DFT results

HfGeO4 (I41/amd), neutral O vacancy, 36-atom cell, from the pure elements
functional: rVV10
remark: doubtful: it includes the strain energy of another functional's geometry
formation energy: 3.48 eV